Computed values

crystal  symmetry  method  min. optical phonon freq. at Γ (imag. as negative) [1/cm]
C<sub>2</sub>Ti<sub>3</sub>V  P6<sub>3</sub>/mmc  DFT (PBEsol)  40.09